Computed values

Calculations on Al at the Si position (next to 6 Mo, 3 Si and 1 Ti) in Ti<sub>2</sub>Mo<sub>4</sub>Si<sub>5</sub> (C2/c) (1 out of 20) with r2SCAN+SOC (remark: doubtful: it includes the strain energy of another functional's geometry) yield a substitution energy of 0.33 eV.

Calculations on P substituting for O in Ti6O (C2/m) (1 in 4) with OFR2 (remark: doubtful: it includes the strain energy of another functional's geometry) yield a substitution energy of 4.98 eV.

With OFR2, we obtain for H at the O position (site 3 of 4) in CaAl<sub>2</sub>O<sub>4</sub> (P2<sub>1</sub>/m) (1 out of 16) (remark: doubtful: it includes the strain energy of another functional's geometry) a substitution energy of 7.20 eV.

With AM05, we obtain for Lu at the Y position in Y<sub>2</sub>RuNi (P4/mmm) (1 out of 16) (remark: doubtful: it includes the strain energy of another functional's geometry) a substitution energy of -0.26 eV.

Calculations on In at the Ga position (site 1 of 3) in La<sub>2</sub>Au<sub>3</sub>ZnGa<sub>4</sub> (P-4m2) (1 out of 16) with PET-OMat-S (machine-learned potential) yield a substitution energy of 0.37 eV.

With r2SCAN+rVV10, we obtain for Ti at the vanadium position in VTe<sub>2</sub> (P-3m1) (1 out of 9) a substitution energy of -1.36 eV.

With LDA, we obtain for Pb at the Si position (site 11 of 11) in Ge<sub>5</sub>Si<sub>11</sub> (Cm) (1 out of 22) (remark: doubtful: it includes the strain energy of another functional's geometry) a substitution energy of 1.31 eV.

Calculations on a Ge substitutional in Si-III (1 out of 64) with r2SCAN yield a substitution energy of 0.22 eV.

Calculations on Y at the Zr position in 1T-ZrTe<sub>2</sub> (P-3m1) (1 out of 9) with rSCAN (remark: doubtful: it includes the strain energy of another functional's geometry) yield a substitution energy of -0.73 eV.

Calculations on Bi at the Pt position in B20 PtAl (1 out of 16) with HSE06 yield a substitution energy of 5.44 eV.

With r2SCAN+D4, we obtain for Ga substituting for Cd (site 1 of 4) in Cd6S5Se (R3) (1 in 12) (remark: doubtful) a substitution energy of 1.20 eV.

Calculations on Cl at the B position in tetragonal Cr<sub>2</sub>B (1 out of 8) with HSE06 yield a substitution energy of 5.13 eV.

With HSE06, we obtain for Ni at the Pd position (8-fold site) in Mg<sub>3</sub>Pd<sub>4</sub>Al<sub>2</sub> (P-3m1) (1 out of 16) a substitution energy of 1.15 eV.

Calculations on C substituting for N (next to 4 Sc and 2 Y) in Y2Sc3InN6 (P2/m) (1 in 12) with r2SCAN yield a substitution energy of 4.00 eV.

Calculations on Fe substituting for Co in RbCoF3 (P4/mmm) (1 in 6) with r2SCAN (remark: doubtful: it includes the strain energy of another functional's geometry) yield a substitution energy of -2.14 eV.

With HSE06, we obtain for Sb at the Sn position in Cd<sub>3</sub>SnTe<sub>4</sub> (I-42m) (1 out of 4) (remark: doubtful: it includes the strain energy of another functional's geometry) a substitution energy of 1.54 eV.